Computed values

Task: estimate the r²SCAN+rVV10 result for an isolated Pt adatom on Cu(100) under 1.5% biaxial compressive strain.
Answer: adatom–Cu bond length (shortest) at the most stable site 2.44 angstrom, vertical distance above the outermost atom of the clean surface, at the minimum-energy site 1.69 angstrom, Bader charge q in the most favorable site -0.55 e and absolute Hirshfeld spin moment of the adatom at its most stable site 0.00 μ_B